{"formula": "tetragonal ordered Hf1.5Zr0.5Zn", "sg": "P4/mmm, No. 123", "xc": "r2SCAN", "zirconium electric field gradient (V_zz) [×10²¹ V/m²]": -1.32, "EFG asymmetry (Zr)": 0.00, "magnitude of e²qQ/h at the Zr site [MHz]": 5.61, "highest Zr NQR frequency [MHz]": 1.68, "zinc electric field gradient (V_zz) [×10²¹ V/m²]": -0.96, "EFG asymmetry (Zn)": 0.00}
{"formula": "CoCrWO6", "sg": "P42nm", "xc": "r2SCAN+U", "cobalt electric field gradient (V_zz) [×10²¹ V/m²]": 1.69, "EFG asymmetry (Co)": 0.49, "magnitude of e²qQ/h at the Co site [MHz]": 17.1, "highest Co NQR frequency [MHz]": 3.58, "chromium electric field gradient (V_zz) [×10²¹ V/m²]": -0.42, "EFG asymmetry (Cr)": 0.83}
{"formula": "tetragonal K3MnBr5", "sg": "I4/mcm, No. 140", "xc": "r2SCAN+U+rVV10", "manganese electric field gradient (V_zz) [×10²¹ V/m²]": -1.61, "EFG asymmetry (Mn)": 0.00, "magnitude of e²qQ/h at the Mn site [MHz]": 12.8, "highest Mn NQR frequency [MHz]": 3.85}
{"formula": "tetragonal Ti8Rh3Pd", "sg": "P4/mmm, No. 123", "xc": "r2SCAN", "palladium electric field gradient (V_zz) [×10²¹ V/m²]": -5.73, "EFG asymmetry (Pd)": 0.00, "magnitude of e²qQ/h at the Pd site [MHz]": 91.5, "highest Pd NQR frequency [MHz]": 27.4}